HSE06@PBE gives Ge3N8SiSn2 (space group Cm, No. 8) (ε_[001] = +1.2%, uniaxial) a calculated energy band gap of 2.23 eV.